First-principles data

FeIrO<sub>4</sub> (space group P2/c) by r²SCAN+U => Fe 3d PDOS per atom integrated over occupied states 5.6, occupied Fe 3d band centre relative to E<sub>F</sub> -6.60 eV, Ir 5d PDOS per atom integrated over occupied states 6.4, occupied Ir 5d band centre relative to E<sub>F</sub> -4.35 eV, O 2p PDOS per atom integrated over occupied states 4.9, occupied O 2p band centre relative to E<sub>F</sub> -4.44 eV
C19H13IN2O2 (space group P21) by r²SCAN+rVV10 => N 2p PDOS per atom integrated over occupied states 3.4, mean energy of the filled nitrogen 2p states measured from the valence band edge -4.85 eV, I 5p PDOS per atom integrated over occupied states 4.9, mean energy of the filled iodine 5p states measured from the valence band edge -1.59 eV
Zr<sub>2</sub>TiNiIr<sub>2</sub>Al<sub>3</sub> (space group Amm2) by r²SCAN => Zr 4d PDOS per atom integrated over occupied states 3.1, occupied Zr 4d band centre relative to E<sub>F</sub> -2.75 eV, Ti 3d PDOS per atom integrated over occupied states 2.8, occupied Ti 3d band centre relative to E<sub>F</sub> -2.23 eV, Ni 3d PDOS per atom integrated over occupied states 8.9, occupied Ni 3d band centre relative to E<sub>F</sub> -2.30 eV
La<sub>2</sub>BC (space group C2/m) by r²SCAN+rVV10 => La 5d PDOS per atom integrated over occupied states 1.9, occupied La 5d band centre relative to E<sub>F</sub> -2.03 eV, La 4f PDOS per atom integrated over occupied states 0.2, occupied La 4f band centre relative to E<sub>F</sub> -1.92 eV, B 2p PDOS per atom integrated over occupied states 2.3, C 2p PDOS per atom integrated over occupied states 3.1
Tl<sub>2</sub>WOCl<sub>5</sub> (space group I4mm) by r²SCAN+U+rVV10 => O 2p PDOS per atom integrated over occupied states 4.5, mean energy of the filled oxygen 2p states measured from the valence band edge -3.74 eV, Cl 3p PDOS per atom integrated over occupied states 5.4, mean energy of the filled chlorine 3p states measured from the valence band edge -2.48 eV
C<sub>7</sub>H<sub>7</sub>MnN<sub>7</sub>O (space group Cc) by r²SCAN+rVV10 => N 2p PDOS per atom integrated over occupied states 3.3, mean energy of the filled nitrogen 2p states measured from the valence band edge -5.46 eV, H 1s PDOS per atom integrated over occupied states 0.6, mean energy of the filled hydrogen 1s states measured from the valence band edge -6.57 eV
Ba2Zn2Ga2Cr7Sn2O22 (space group P-3m1) by r²SCAN+U => Ba 5p PDOS per atom integrated over occupied states 5.9, occupied Ba 5p band centre relative to E<sub>F</sub> -11.48 eV, Zn 3d PDOS per atom integrated over occupied states 9.9, occupied Zn 3d band centre relative to E<sub>F</sub> -5.46 eV, Ga 4s PDOS per atom integrated over occupied states 0.5, occupied Ga 4s band centre relative to E<sub>F</sub> -6.50 eV
Sr<sub>2</sub>YAlTe<sub>5</sub> (space group Cmc2<sub>1</sub>) by r²SCAN+rVV10 => Y 4d PDOS per atom integrated over occupied states 1.8, Al 3p PDOS per atom integrated over occupied states 1.9, Te 5s PDOS per atom integrated over occupied states 1.8, mean energy of the filled tellurium 5s states measured from the valence band edge -10.39 eV, Te 5p PDOS per atom integrated over occupied states 4.9, mean energy of the filled tellurium 5p states measured from the valence band edge -1.87 eV